First-principles data

According to r2SCAN, MgNiGe2 (Cmcm) has a width of the energy range where the principal components of Re ε differ in sign of 0.00 eV and an average interband contribution to Im(ε) in the 800–2500 nm range of 41.
According to r2SCAN, YPdGa2Al (I-4m2) has a width of the energy range where the principal components of Re ε differ in sign of 0.00 eV and an average interband contribution to Im(ε) in the 800–2500 nm range of 30.
According to r2SCAN, YTiC2 (P63/mmc) has a width of the energy range where the principal components of Re ε differ in sign of 0.00 eV and an average interband contribution to Im(ε) in the 800–2500 nm range of 7.9.
At the r2SCAN level, LaYGa6 (P-6m2) shows a width of the energy range where the principal components of Re ε differ in sign of 0.00 eV and an average interband contribution to Im(ε) in the 800–2500 nm range of 41.
At the r2SCAN level, La5YAg6 (Cmmm) shows a width of the energy range where the principal components of Re ε differ in sign of 0.00 eV and an average interband contribution to Im(ε) in the 800–2500 nm range of 26.
According to r2SCAN, SrAg2Ga (Pnma) has a width of the energy range where the principal components of Re ε differ in sign of 0.00 eV and an average interband contribution to Im(ε) in the 800–2500 nm range of 38.
According to r2SCAN, Mg4Pt5Sn6 (R3m) has a width of the energy range where the principal components of Re ε differ in sign of 0.00 eV and an average interband contribution to Im(ε) in the 800–2500 nm range of 31.
According to r2SCAN, Sr2Pd3Zn4Al (P-4m2) has a width of the energy range where the principal components of Re ε differ in sign of 0.00 eV and an average interband contribution to Im(ε) in the 800–2500 nm range of 42.